Computed values

* 4H-SiC (P6₃mc), uniaxially strained by +0.8% along [11̄00]: MACE-MPA-0 (machine-learned potential) lowest optical phonon at the zone centre (negative if imaginary) 186.1 cm⁻¹